First-principles data

When Te substituting for As in Cu3AsS4 in I-42m (1 in 5) is calculated with r2SCAN+rVV10, the electronic density of states near the Fermi level (within about 0.4 eV) is 0.284 states/eV per atom.